DFT results

Within r2SCAN+rVV10, a surface Zn atom (bonded to H and 3 O; 1.0 Å below the adsorbate-free surface's top heavy atom) beside reacted SiH4 (split into SiH3 (on O) and H (on Zn)) on hydroxylated wurtzite ZnO(0001) with a bridging OH density of 5.6 × 10¹⁴ cm⁻² (surface coverage 0.92 nm⁻²) (remark: the slab has an unscreened polarization field; other products may be lower) is found to have a d_Zn-H of 1.57 angstrom, a shortest Zn-O bond distance of 2.04 angstrom and a longest Zn-O bond distance of 2.06 angstrom.